DFT results

Formula; Space group; System; Theory; Largest on-site spin moment [Bohr magnetons]
Li3TaO4; P2/c; P substituting for O (5-fold site), 1 in 16; r2SCAN; 0.335
SrMnSn; P4/nmm; -; optPBE-vdW; 3.754
GdMnGe2O7; Cmme; -; r2SCAN; 6.941
NaMoTl2F6; Fm-3m; -; r2SCAN; 1.966